HfS2SnTe2, free-standing 2D crystal, -3% uniaxial strain in its plane, at right angles to a shortest lattice vector | DFT-PBE | DOS near EF (about ±0.2 eV): 0.265 states/eV per atom
monoclinic C3GeSi3Sn in Pm | MS2 | DOS near EF (about ±0.2 eV): 0.178 states/eV per atom
tetragonal manganese monoxide in P4_2/mmc | DFT-PBEsol (remark: not the ground state; doubtful) | DOS near EF (about ±0.2 eV): 0.525 states/eV per atom | DOS spin polarization near EF: -27.63 %
cubic AlRu3 in Fm-3m, at 12 GPa | LAK | DOS near EF (about ±0.2 eV): 0.689 states/eV per atom | mean Fermi velocity ⟨vF⟩: 3.144 10⁵ m/s | DOS spin polarization near EF: 65.38 % | max. atomic spin moment ms: 1.726 Bohr magnetons
tetragonal Hf2N4TiV in P4mm, at 8 GPa | DFT-PBEsol | DOS near EF (about ±0.2 eV): 0.475 states/eV per atom
orthorhombic AgCdCu in Imma, +1.5% uniaxial strain along [001] | PBE+SOC | DOS near EF (about ±0.2 eV): 0.349 states/eV per atom
B2 nickel monoaluminide in Pm-3m, on the lattice of NiGa | DFT-PBE | DOS near EF (about ±0.2 eV): 0.439 states/eV per atom | mean Fermi velocity ⟨vF⟩: 6.787 10⁵ m/s | max. atomic spin moment ms: 0.000 Bohr magnetons
trigonal Ge2Pd3Pt2Sn3 in P3m1 | SCAN | DOS near EF (about ±0.2 eV): 0.450 states/eV per atom
tetragonal KN2NaPb in P-4m2, +1.5% uniaxial strain along [110], other dimensions held | rev-vdW-DF2 (remark: doubtful) | DOS near EF (about ±0.2 eV): 0.196 states/eV per atom
Pb3Ge2 in R-3m | rVV10 | DOS near EF (about ±0.2 eV): 0.526 states/eV per atom
tetragonal LaLiSb2 in P4/nmm, -2.25% biaxial strain in the (001) plane | rSCAN (remark: doubtful) | DOS near EF (about ±0.2 eV): 0.110 states/eV per atom
Cr3Si-type trimolybdenum silicide | DFT-PBEsol | DOS near EF (about ±0.2 eV): 0.488 states/eV per atom